DFT results

* Zn2AgMg in I4/mmm: r2SCAN lowest optical phonon at the zone centre (negative if imaginary) 113.9 cm⁻¹, resistivity from phonons at 300 K (in the basal plane) 6.263 μΩ cm, resistivity from phonons at 300 K (along c) 11.19 μΩ cm, electron-phonon coupling constant λ 0.351, electrons' mean free path at 300 K 15.70 nm